With r²SCAN, we obtain for Sr2Au2Sn [C2/c] a calculated band gap with SOC of 0.00 eV.